Calculated properties

According to one-shot HSE06 on r2SCAN+rVV10 orbitals and geometries, a free-standing (11-20) film of 6 cation layers cut from α (corundum, R-3c) Al2O3 (indexed on a 4.8 × 4.8 × 13.0 Å cell, with 1 × (3 O replaced by 2 N) on each face per 36 Å² cell) (remark: not checked against measurements; the k-mesh can miss a band edge) has a VBM depth below the mean vacuum level of the two faces of 6.97 eV, an electron affinity referenced to the mean vacuum level of the two surfaces of 2.18 eV and a calculated VBM–CBM gap (counting any surface states) of 4.79 eV. At the r2SCAN+rVV10 level, one Ar atom in glassy InGaZnO4 (most stable site in a single supercell, center 1.24 Å from the nearest unperturbed host atom, shortest guest–host distance d(Ar–O) = 2.67 Å) (remark: not checked against measurements; a learned potential made the glass; bonds of the glass change) shows a dissolution energy (referenced to the free gas, negative if favorable) of 1.28 eV and an E_sol(with ZPE) − E_sol(without ZPE) of 0.04 eV. At the rev-vdW-DF2 level, SiH2CH3* on Mo3Si(110) (Si-terminated) with 17.7 F per nm² pre-adsorbed (simulation cell of 1.35 nm² in the surface plane) (remark: the surface itself rearranges; the layer rearranges into a higher form than its reference, and a lower one may exist; an adsorbed state may be short-lived) shows an adsorbate net charge from Bader charge analysis of 0.39 e, a work-function difference between the surface with and without the adsorbate of -0.53 eV and a highest harmonic vibrational frequency of the adsorbate of 3033 cm⁻¹. According to RPBE ΔSCF on r2SCAN+rVV10 geometries, a C atom (bonded to 2 F and 2 C; one of 4 alike) of intact adsorbed octafluorocyclobutane on clean C54 TiSi2(001) surface (surface coverage 0.64 nm⁻²) (remark: not checked against measurements; the thin slab distorts; the surface is metastable, as it has a lower form; at best metastable, as a reacted form is lower) has a core-level C 1s binding-energy shift (relative to C bonded to 2 F and 2 C in gaseous C4F8, after adding the adsorbate-free surface's work function) of -2.54 eV. According to r2SCAN, a Se–H defect pair (Se_S–H_i) in molybdenite (molybdenum(IV) sulfide) (P63/mmc) (2H polytype, at the measured lattice, charge -1, Cs symmetry, local vibrational mode: the 3rd highest of 3, a bend or wag of H across its bond to S) has a harmonic vibrational wavenumber of 654 cm⁻¹ and a harmonic frequency with ³⁴S substituted for ³²S at a site 1.44 Å from the defect's H of 653 cm⁻¹. According to BEEF-vdW on rev-vdW-DF2 geometries, an ordered monolayer of the sulfonic acid C6H6O3S (R-SO3H → RSO3* + ½ H2, R = phenyl) on bare TiN(100) (3.74 molecules per nm², 1 per cell) (remark: not checked against measurements) has a grafting energy per molecule from the vapour onto the ungrafted surface (favourable when negative) of -2.49 eV and a WF of the uncoated surface of 3.15 eV. At the r2SCAN molecular dynamics level, the recoil ejection of SiF from the surface of initially bare β-Si3N4(10-10), then modified (added HF: 0.8 per nm²) (T = 0 K, supercell area 1.32 nm², one trajectory following a 15.37 eV outward normal recoil of the whole SiF species, with its Si atom 1.58 Å deeper than the topmost atom and 3 Si–N bonds to the surface) shows a kinetic energy of the SiF centre-of-mass motion normal to the surface after 96.31 fs of 1.07 eV. At the RPBE//r2SCAN+rVV10 level, the reaction Hf(Me2amd)2* + 2 F* → Hf vacancy + HfF2(Me2amd)2(g) (Me2amd = N,N'-dimethylacetamidinate) at a top Hf atom (originally bonded to 6 F; already out on the surface, 6.3 Å from its lattice site) on fluorinated monoclinic HfO2(-111), with 18.3 F per nm² (in a rebuilt form of the surface, 1.31 nm² cell) (remark: not checked against measurements; includes a rearrangement of the surface; the surface has many rebuilt forms, and lower ones may exist; the surface is metastable, as it has a lower form) shows a desorption energy (E_des) of the etch product of 0.66 eV. According to r2SCAN, F_i at the 30° C-core Shockley partial in carborundum (SiC) (F-43m) (Burgers vector 1/6⟨112⟩, line along ⟨110⟩, glide plane (111), core structure: glide set, with its core atoms paired along the line, one defect per 12.3 Å of line) (remark: not checked against measurements) has a 0/-1 charge-state transition energy at the dislocation core, referenced to the bulk valence band edge of 0.56 eV and a charge transition level ε(+1/-1) in the bulk, relative to the VBM of 0.71 eV. According to HSE06, a V_O defect in the vicinity of the interface between Al2O3 and the In-terminated (001) surface of InP (3.3 Å into the amorphous Al2O3 from interface 2, the lower cation-terminated (001) face of InP against Al2O3, at a site bonded to 3 Al) (remark: one site in one model; this method missed its lab check) has an isotropic hyperfine coupling constant A_iso of the 27Al nucleus with the most spin density, charge state +1 of 342.1 MHz. At the ωB97M-V/C-PCM//B3LYP-D4 level, the aqueous cleavage of the Si-O bond of Si(CH2OH)(OH)2-OSiH3 (a cluster model of a low-k film or a silane's monolayer) by H3PO4 (3 extra explicit H2O, [etchant] = 1 M, associative pathway) (remark: this method missed its lab check; the change with temperature is unreliable) shows a log10 of the Eyring rate constant per bond (s⁻¹) at 80 °C and 1 M etchant of 1.8 and a log10 of the Eyring rate constant per bond (s⁻¹) at 160 °C and 1 M etchant of 1.6. At the r2SCAN+rVV10 level, a Zr atom (in C9H17N2Zr; bonded to 2 N and 5 C, and to Si of the surface) of the adsorbed product of the step Si-H* + ZrCp(NMe2)3 → Si-Zr(C5H5)(NMe2)2* + HNMe2 on silicon (100) surface in the 2×1 reconstruction with one hydrogen atom bonded to each dimer atom (surface coverage 0.85 nm⁻²) (remark: the product may have lower forms) shows a minimum Zr–N bond length of 2.01 Å, a maximum Zr–N bond length of 2.05 Å, a minimum Zr–C bond length of 2.50 Å, a maximum Zr–C bond length of 2.57 Å, a bond length between adsorbate Zr and surface Si of 2.86 Å and a height relative to the topmost heavy atom of the surface before adsorption of 2.9 Å. At the LAK on r2SCAN geometries level, niobium-doped GeO2 in the rutile (P42/mnm) structure (Nb on 4.17% of Ge sites, 1.5×10²¹ Nb atoms per cm³) (neutral dopants in a periodic supercell, undoped r2SCAN lattice parameters, without SOC) (remark: not checked against measurements) shows a mag. moment/dopant of 1 μ_B, a μ(Nb) of 0.78 μ_B and a spin moment on the atoms adjacent to Nb of -0.05 μ_B. At the r2SCAN level, indium(III) arsenide (InAs) (F-43m) (under [211] uniaxial tensile stress) shows a tensile modulus at low strain of 78 GPa. According to r2SCAN+rVV10, a-SiO2 with free OH groups (restructured, HCl uptake of 2.8 molecules nm⁻²) (lateral cell area of 1.45 nm²) (remark: a rebuilt layer, which a real surface needn't reach; one patch of a glass that a learned potential made) has a number of broken back bonds per cell of 8. At the HSE06 on r2SCAN geometries level, a Zn atom (bonded to 4 O; to 3 O without the defect; 2.19 Å from the defect) at interstitial H (charge -1; as a hydroxyl; nearest metals Zn at 2.2 Å, Zn at 2.3 Å, Ga at 2.4 Å, Ga at 2.5 Å and Zn at 2.6 Å) in a-Ga-Zn-O (cation ratio Ga:Zn = 1:1) (remark: such values missed their lab check; a learned potential made the glass; metals trap two of the electrons; includes a lasting rearrangement of the glass; the sign means little, as η is near 1) shows a C_Q(⁶⁷Zn) of 11.9 MHz.